Computed values

Calculations on the reaction O-[C5H15N2Si]* + Ru(EtCp)2 → O-Ru(EtCp)* + [C5H15N2Si]EtCp (Ru(EtCp)2 = bis(ethylcyclopentadienyl)ruthenium) at a full inhibitor layer of tris(dimethylamino)(methyl)silane (bound by SiMe(NMe2)3 + H* → SiC5H15N2* + C2H7N; 0.7 per nm²) on methylated amorphous SiO<sub>2</sub> as a model for SiOCH, with 2.8 Si–CH<sub>3</sub> nm⁻² and 1.4 OH nm⁻² (1.45 nm² cell, gas at 10 Pa) with transition-state theory on HSE06-D3(BJ)//r2SCAN+rVV10 (remark: not checked against measurements; from a constrained structure, not a true saddle; one patch of a glass that a learned potential made; the final products' energy is unknown; the slab may have a lower form; with estimated vibrations) yield a log10 of net reaction events per site per second at 150 °C, disregarding competing reactions of -45.6, a log10 of net reaction events per site per second at 250 °C, disregarding competing reactions of -37.1 and a log10 of net reaction events per site per second at 350 °C, disregarding competing reactions of -31.3.